Compound & Method & Remark & Reaction energy (each species adsorbed separately) [eV] \\
\hline
CHCHCCHCHC* → CCHCHCCHC* + H* on Ru(10-11) & r²SCAN+rVV10//rev-vdW-DF2 & not checked against measurements & -0.61 \\